Q: What does rMS-RPBEl give for CrGa4 in R-3m, rhombohedral?
A: The electronic density of states near the Fermi level (within about 0.4 eV) is 0.239 states/eV per atom.

Q: What does vdW-DF give for the (100) facet of WRhPtNi in I-4m2, tetragonal (3.8 Å slab) (remark: doubtful: it includes the strain energy of another functional's geometry)?
A: The surface formation energy is 2.35 J m⁻².